{"compound": "MnRhIr", "space_group": "No. 107", "method": "DFT (r2SCAN)", "density [g/cm³]": 14.20, "energy above competing phases [meV/atom]": 23, "cohesive energy [eV/atom]": 5.56, "states at Fermi level [per eV per atom]": 0.78}
{"compound": "Tl2LuInSe4", "space_group": "I-42m", "method": "r2SCAN+rVV10", "density [g/cm³]": 7.51, "energy above competing phases [meV/atom]": 109, "cohesive energy [eV/atom]": 3.84}
{"compound": "Rb3NiF6", "space_group": "No. 87", "method": "r2SCAN+U", "density [g/cm³]": 3.98}
{"compound": "NiVSe2", "space_group": "No. 13", "method": "DFT (r2SCAN)", "density [g/cm³]": 6.43, "cohesive energy [eV/atom]": 4.26}
{"compound": "CuNi4O5", "space_group": "No. 87", "method": "DFT (r2SCAN)", "density [g/cm³]": 6.90, "energy above competing phases [meV/atom]": 47, "cohesive energy [eV/atom]": 4.71}
{"compound": "ordered Ba0.25Sr0.75CoO3", "space_group": "No. 2", "method": "r2SCAN+U", "density [g/cm³]": 5.87, "energy above competing phases [meV/atom]": 77, "states at Fermi level [per eV per atom]": 0.29}
{"compound": "PbGeTeS", "space_group": "No. 7", "method": "DFT (PBE)", "density [g/cm³]": 6.50, "energy above competing phases [meV/atom]": 37, "cohesive energy [eV/atom]": 3.34}
{"compound": "NaPd6Pb", "space_group": "No. 225", "method": "DFT (PBE)", "density [g/cm³]": 10.73, "energy above competing phases [meV/atom]": 46, "cohesive energy [eV/atom]": 3.45, "states at Fermi level [per eV per atom]": 0.98}